compound & symmetry & case & experiment & method & remark & result \\
\hline
Fe$_{2}$Al & - & thin film exposing the (0001) face, approximately 10 Å thick, {111} in cubic notation & - & DFT (r2SCAN) & - & net moment 1.55 μB per atom \\
YCo$_{3}$Ga$_{2}$ & P6/mmm & La at the Y position (La$_{Y}$) (6-fold site), 1-in-6 replacement & - & DFT (r2SCAN) & - & lattice constant a 8.807 Å; lattice constant c 4.012 Å; mean distance from the doped site to its 6 nearest neighbours 2.869 Å; change in volume per atom 0.929 % \\
CuSnSbSe$_{3}$ & P2$_{1}$/m & neutral vacant Sb site (Va$_{Sb}$), 24-site supercell, all Δμ = 0 relative to the elemental phases & - & DFT-PBEsol & - & defect formation energy 1.04 eV \\
Bi$_{3}$Sb$_{3}$Se$_{2}$Te$_{7}$ & Cm & P at the Se position (P$_{Se}$) (next to 1 Bi and 2 Sb), 1-in-6 replacement & - & r2SCAN+rVV10 & doubtful: it includes the strain energy of another functional's geometry & substitution energy 1.31 eV \\
Mn2GeBr6 & C2/m & Fe substituting for Mn, 1 in 8 & - & rVV10 & doubtful: it relaxed to a cell whose proportions differ from the given one's by over 8% & substitution energy 1.09 eV \\
KMnCl$_{3}$ (potassium manganese trichloride) & P2$_{1}$/m & (001) facet, d$_{slab}$ = 8.0 Å & - & EV93 & not the ground state & electron affinity 2.87 eV \\
Hf2Nb2Ta3TiC8 & P1 & - & - & DFT-PBEsol & - & volume 11.1 Å³ per atom \\
Sc2GeSe & P4/mmm & - & - & SevenNet-0 (machine-learned potential) & - & shear modulus (Hill average) 20.87 GPa; Young's modulus (Hill average) 57.56 GPa; elastic constant C11 110.3 GPa; elastic constant C12 104.5 GPa; elastic constant C13 24.38 GPa; elastic constant C33 184.8 GPa \\
Ti$_{6}$MoFe & I4/mmm & Ta at the Mo position (Ta$_{Mo}$), 1-in-4 replacement & - & r2SCAN+SOC & doubtful: it includes the strain energy of another functional's geometry & substitution energy 1.05 eV \\
HfWSi & Pnma & - & - & DFT (r2SCAN) & - & lattice constant a 6.912 Å; lattice constant b 3.498 Å; lattice constant c 8.158 Å \\
BaHfP2O8 & C2/m & As substituting for O (site 3 of 3), 1 in 32 & - & hybrid DFT (HSE06) & - & theoretical widest gap near the Fermi level 2.427 eV; theoretical gap between filled and empty levels 1.986 eV; net spin moment of the cell 1 μB; largest spin moment on one atom 0.355 μB \\
TaWGe$_{2}$Si$_{2}$ & P4/mmm & neutral Si-on-Ge antisite (Si$_{Ge}$), 24-atom supercell & - & v2-sregTM & - & density of states within about 0.4 eV of the Fermi level 0.241 states/eV per atom \\
IrNi$_{7}$GeSi$_{7}$ & Pm & - & - & DFT (r2SCAN) & - & density of states within about 0.4 eV of the Fermi level 0.266 states/eV per atom \\
KAsSe$_{2}$ & Cc & I at the Se position (I$_{Se}$) (site 2 of 4), 1-in-16 replacement & - & B1WC & - & theoretical gap between filled and empty levels 1.110 eV; net spin moment of the cell 1 μB; largest spin moment on one atom 0.229 μB \\
L12 TiPd$_{3}$ & Pm$\bar{3}$m & Sc at the Ti position (Sc$_{Ti}$), dopant: Sc, 25% & - & r2SCAN-L & doubtful: the average over energy may be far from the value at the Fermi level itself, and can even change the other way & density of states within about 0.4 eV of the Fermi level 0.264 states/eV per atom \\
CoIrPt$_{4}$Al$_{8}$ & C2/m & - & - & DFT (r2SCAN) & - & energy of formation -1.00 eV per atom \\
UFeGa5 & P4/mmm & - & a = 4.261, c = 6.734 Å (HoGa5Co type) & DFT-PBEsol & - & lattice constant a 4.195 Å; lattice constant c 6.590 Å \\
YInO$_{3}$ (yttrium indate) & P6$_{3}$cm & P at the O position (P$_{O}$) (site 3 of 4), 1-in-18 replacement & - & hybrid DFT (HSE06) & - & substitution energy 7.17 eV \\
CsLiCdTe$_{2}$ & I$\bar{4}$m2 & (100) facet, d$_{slab}$ = 4.6 Å & - & DFT (r2SCAN) & - & ionization potential 4.78 eV \\
delafossite LaCuO$_{2}$ & - & As at the Cu position (As$_{Cu}$), 1-in-8 replacement & - & DFT-PBEsol & - & net spin moment of the cell 2 μB \\
CdZn2O3 & I4/mmm & - & - & DFT (r2SCAN) & - & lattice constant a 3.179 Å; lattice constant c 13.15 Å; density 7.273 g/cm³; mean distance to the nearest neighbour 2.104 Å; shortest distance between two atoms 2.034 Å \\
Ti2Co & - & (001) film, about 10 Å thick ({100} on the underlying cubic axes) & - & MS-PBEl & - & density of states within about 0.2 eV of the Fermi level 1.204 states/eV per atom; spin polarisation near the Fermi level 58.94 %; largest spin moment on one atom 1.002 μB \\
W$_{5}$Cr$_{3}$N$_{8}$ & P3m1 & - & - & AM05 & - & density of states within about 0.4 eV of the Fermi level 0.551 states/eV per atom; spin polarisation near the Fermi level 20.75 %; largest spin moment on one atom 1.822 μB \\
PdCuTe$_{4}$ & P2/m & P at the Te position (P$_{Te}$) (next to 1 Cu and 2 Pd), 1-in-32 replacement & - & DFT (r2SCAN) & - & substitution energy 0.59 eV \\